Computed values

RaSi₂O₅ (C2/c, no. 15) by r2SCAN, averaged at 300 K, over all directions → average hole effective mass 12.38 mₑ
Ag₂SnTe₂Se (Cmc2₁, no. 36) by r2SCAN+rVV10, averaged at 300 K → average hole effective mass 1.19 mₑ
GaAlSb2 (P-4m2) by r2SCAN, averaged at 300 K, over all directions → average hole effective mass 0.34 mₑ
α-Bi2O2(SeO3) (Aem2) by r2SCAN, averaged at 300 K, over all directions → average hole effective mass 2.80 mₑ
ScIn₂Cl₅ (Pnma, no. 62) by r2SCAN+rVV10, averaged at 300 K → average hole effective mass 2.50 mₑ
MgAl₂Se₂S₂ (R-3m, no. 166) by r2SCAN+rVV10, averaged at 300 K → average hole effective mass 2.82 mₑ
K₂SnO₃ (Pnma, no. 62) by r2SCAN, averaged at 300 K, over all directions → average hole effective mass 6.28 mₑ
NaSCN (Pnma) by r2SCAN, averaged at 300 K, over all directions → average hole effective mass 2.05 mₑ
Sc₃In₅O₁₂ (Ia-3d, no. 230) by r2SCAN, averaged at 300 K, over all directions → average hole effective mass 3.71 mₑ
SrTcN₃ (C2/c, no. 15) by r2SCAN, averaged at 300 K, over all directions → average hole effective mass 4.16 mₑ
Cs₂AgBiCl₆ double perovskite (Fm-3m, no. 225) by r2SCAN+rVV10, averaged at 300 K → average hole effective mass 0.46 mₑ
calcite-type InBO₃ (R-3c, no. 167) by r2SCAN+rVV10, averaged at 300 K → average hole effective mass 1.73 mₑ
RbTlSiS3 (C2/m) by r2SCAN+rVV10, averaged at 300 K → average hole effective mass 1.12 mₑ
Li₂ZnSiSe₄ (I-42m, no. 121) by r2SCAN+rVV10, averaged at 300 K → average hole effective mass 1.18 mₑ
perovskite CaHfO₃ by r2SCAN, averaged at 300 K, over all directions → average hole effective mass 1.48 mₑ
Bi₃W₂SbO₁₂ (P1, no. 1) by r2SCAN, without spin-orbit coupling, averaged at 300 K, over all directions → average hole effective mass 4.11 mₑ
ZnPo (F-43m) by r2SCAN, averaged at 300 K, over all directions → average hole effective mass 0.46 mₑ
Tl₃IrCl₆ (P2₁/c, no. 14) by r2SCAN+rVV10, averaged at 300 K → average hole effective mass 2.29 mₑ
In3GaO6 (R-3) by r2SCAN+rVV10, averaged at 300 K → average hole effective mass 3.21 mₑ
In2SnTe (I-42d) by r2SCAN, without spin-orbit coupling, averaged at 300 K, over all directions → average hole effective mass 0.46 mₑ
Ca₂Pb₃O₈ (C2/m, no. 12) by r2SCAN, averaged at 300 K, over all directions → average hole effective mass 4.96 mₑ
HgGa₄As₄S (R3m, no. 160) by r2SCAN+rVV10, without spin-orbit coupling, averaged at 300 K, over all directions → average hole effective mass 0.36 mₑ
ZrSnF6 (Cmme) by r2SCAN+rVV10, averaged at 300 K → average hole effective mass 1.73 mₑ
SbCl3F2 (I-4) by r2SCAN+D4, without spin-orbit coupling, averaged at 300 K (remark: or more) → average hole effective mass 50.00 mₑ
cubic antiperovskite Ca₃PN by r2SCAN+rVV10, averaged at 300 K → average hole effective mass 0.44 mₑ
Cs₂NaAsBr₆ (Fm-3m, no. 225) by r2SCAN+rVV10, averaged at 300 K → average hole effective mass 2.21 mₑ
AgZnInSe₃ (Cm, no. 8) by r2SCAN+rVV10, without spin-orbit coupling, averaged at 300 K, over all directions → average hole effective mass 0.66 mₑ
Cu₂InAlSe₄ (I-4, no. 82) by r2SCAN+rVV10, without spin-orbit coupling, averaged at 300 K, over all directions → average hole effective mass 0.99 mₑ
OsAs₁₂O₂₀ (I23, no. 197) by r2SCAN, averaged at 300 K, over all directions → average hole effective mass 4.80 mₑ
In₃Ga₅O₁₂ (Ia-3d, no. 230) by r2SCAN, averaged at 300 K, over all directions → average hole effective mass 8.01 mₑ
MgZrI₆ (P-31c, no. 163) by r2SCAN+rVV10, averaged at 300 K → average hole effective mass 1.26 mₑ
CuPt-ordered Ga₂AsP (R3m, no. 160) by r2SCAN, without spin-orbit coupling, averaged at 300 K, over all directions → average hole effective mass 0.35 mₑ